Computed values

| crystal | system | method | remark | quadrupole coupling C_Q of ¹⁷O [MHz] | field-gradient asymmetry η |
|---|---|---|---|---|---|
| low-density a-InGaZnO4 (ρ = 4.75 g/cm³) | O atom (neighbours Ga at 1.86 Å (which has 4 O), Zn at 1.99 Å (4 O), In at 2.13 Å (5 O); 1.7 Å from the defect) at an O vacancy (charge +2; the missing O was bonded to 1 In, 1 Ga and 1 Zn; nearest metals Zn at 2.0 Å, In at 2.3 Å, Ga at 2.9 Å, Zn at 3.2 Å and Ga at 3.3 Å) | LAK on r2SCAN geometries | such values missed their lab check; a learned potential made the glass | 5.29 | 0.47 |